Calculated properties

Task: estimate the transition-state theory on rev-vdW-DF2//r²SCAN+rVV10 result for the etch step (*Si)SiF3 + HCl(g) → *SiH + SiClF3(g) (HCl breaking the last Si-Si back bond; once the site has reacted with 2 F2) on Si(100)-(2×1):F with one F per dimer atom (simulation cell of 1.18 nm²) (remark: r2SCAN+rVV10 missed its lab check on barriers).
Answer: log10 reaction rate (s⁻¹ per free site, from gas, 1 Torr, 25 °C) -21.4, log10 reaction rate (s⁻¹ per free site, from gas, 1 Torr, 250 °C) -11.0, log10 reaction rate (s⁻¹ per free site, from gas, 1 Torr, 600 °C) -5.4 and log10 of the elementary-step rate constant in s⁻¹ from the adsorbed state at T = 25 °C -14.3